[PBEsol + transition-state theory with r2SCAN vibrations] single tantalum atom adsorbed on the silicon-terminated (211) face of Ta2Si in the CuAl2 structure, surface reconstruction not considered (remark: the same calculation in r2SCAN missed its lab check on pure metals' adatoms; its lowest form is Ta on Si's site plus Si adatom; another, rearranged cut of this plane is lower; this ideal face wouldn't be stable in equilibrium): log10 of the defect diffusivity perpendicular to [-111] in cm²/s at 300 °C = -21.2, log10 of the mass-transfer surface diffusivity δs·Ds in cm^3/s across [-111] at 100 °C, stoichiometric composition = -55.1, log10 of the mass-transfer surface diffusivity δs·Ds in cm^3/s across [-111] at 300 °C, stoichiometric composition = -39.2, log10 of the mass-transfer surface diffusivity δs·Ds in cm^3/s across [-111] at 400 °C, stoichiometric composition = -34.8
[RPBE + transition-state theory with r2SCAN vibrations] Al3Ni (space group Pnma), Al(i) center (remark: the same calculation in r2SCAN missed its lab check on diffusion in compounds; its lowest form is Al on Ni's site plus Ni interstitial): log10 Dd ∥ b (defect diffusivity in cm²/s, T = 300 °C) = -5.7
[RPBE + transition-state theory with r2SCAN vibrations] ruthenium adatom on a (211)-oriented, Ru/Si-terminated surface of CsCl-structure RuSi, surface reconstruction not considered (remark: the same calculation in r2SCAN missed its lab check on pure metals' adatoms; its lowest form is Ru on Si's site plus Si adatom; uses lower magnetic states in which it wasn't relaxed; this ideal face wouldn't be stable in equilibrium): log10 of the defect diffusivity along [01-1] in cm²/s at 300 °C = -15.4, base-10 logarithm of the surface mass-transport coefficient δD in cm³ s⁻¹ in the [01-1] direction at 100 °C, stoichiometric material = -56.8, base-10 logarithm of the surface mass-transport coefficient δD in cm³ s⁻¹ in the [01-1] direction at 300 °C, stoichiometric material = -40.3, base-10 logarithm of the surface mass-transport coefficient δD in cm³ s⁻¹ in the [01-1] direction at 400 °C, stoichiometric material = -35.7
[r2SCAN + transition-state theory with r2SCAN vibrations] single Cu adatom on the fcc Cu (110) surface, surface reconstruction not considered (remark: this method missed its lab check): log10 of the defect diffusivity perpendicular to [-110] in cm²/s at 300 °C = -5.0, log₁₀(δD_s,⊥ / cm³ s⁻¹) at 100 °C, perpendicular to [-110] = -19.5, log₁₀(δD_s,⊥ / cm³ s⁻¹) at 300 °C, perpendicular to [-110] = -16.0, log₁₀(δD_s,⊥ / cm³ s⁻¹) at 400 °C, perpendicular to [-110] = -15.0
[RPBE + transition-state theory with r2SCAN vibrations] Al adatom on Al/Nb-terminated D022 Al3Nb(112), surface reconstruction not considered (remark: the same calculation in r2SCAN missed its lab check on pure metals' adatoms; uses lower magnetic states in which it wasn't relaxed): log10 of the defect diffusivity perpendicular to [11-1] in cm²/s at 300 °C = -5.0, log10 of the mass-transfer surface diffusivity δs·Ds in cm^3/s across [11-1] at 100 °C, stoichiometric composition = -23.7, log10 of the mass-transfer surface diffusivity δs·Ds in cm^3/s across [11-1] at 300 °C, stoichiometric composition = -18.8, log10 of the mass-transfer surface diffusivity δs·Ds in cm^3/s across [11-1] at 400 °C, stoichiometric composition = -17.5
[RPBE + transition-state theory with r2SCAN vibrations] Ni5Al3 (space group Cmmm), Ni on Al's site paired with one Al vacancy, with the a axis shorter than b (remark: the same calculation in r2SCAN missed its lab check on diffusion in compounds; a lower path may exist; a lower form of the defect may exist): log10 Dd ∥ b (defect diffusivity in cm²/s, T = 300 °C) = -17.0
[RPBE + transition-state theory with r2SCAN vibrations] Ir (space group Fm-3m), Ir divacancy (remark: the same calculation in r2SCAN missed its lab check on diffusion in compounds, but not in pure metals): log10(D_defect / cm² s⁻¹) at 300 °C = -15.8
[r2SCAN + transition-state theory with r2SCAN vibrations] Al3Zr (space group Pm-3m), interstitial Al (remark: this method missed its lab check on diffusion in compounds; the barrier is too low for transition-state theory): log10(D_defect / cm² s⁻¹) at 300 °C = -2.6